Simulation summary

formula	system	theory	remark	transition level above valence band of bixbyite In2O3 (+4/0) [eV]
N_O-H complex near the amorphous Al₂O₃/bixbyite In₂O₃(001) interface	7.2 Å past interface 1 into the bixbyite In₂O₃	HISS	one site in one model; the passivant doesn't stay bonded at the defect; an unsure charge correction; the same calculation in HSE06 missed its lab check	1.74